r2SCAN run on Zn14Ni3Y2 (#166) finished: magnetization M = 0.00 μB/atom
r2SCAN+U run on Ni2F7 (#8) (remark: the magnetic order is undecided) finished: magnetization M = 0.33 μB/atom
PBE run on Sn2Li5 (#166) finished: magnetization M = 0.00 μB/atom
PBE run on Tl4SiS4 (#9) finished: magnetization M = 0.00 μB/atom
r2SCAN run on Na3MoS3 (C2/m) finished: magnetization M = 0.00 μB/atom
r2SCAN+rVV10 run on VSrLiO4 (#82) finished: magnetization M = 0.00 μB/atom
HSE06 run on LiTl2YCl6 (Fm-3m) finished: magnetization M = 0.00 μB/atom
r2SCAN+rVV10 run on Al3CrO4(OH)4 (Pm) finished: magnetization M = 0.00 μB/atom